First-principles data

Within SevenNet-l3i5 (machine-learned potential), tetragonal B2NRh2Sr in I4/mmm (pressurized to 5 GPa) is found to have an average volume per atom of 12.7 A^3/atom.